At the LAK level, Sc2HfCu in P4/mmm, no. 123 (-1% uniaxial strain along [001]) shows a N(E) within ~0.2 eV of EF of 1.008 states/eV per atom and an average Fermi velocity of 2.748 10⁵ m/s. At the HSE06 level, ScCu4ZnAl2 in P4/mmm, no. 123 (on the lattice of TiCu4ZnAl2) shows a N(E) within ~0.2 eV of EF of 0.288 states/eV per atom.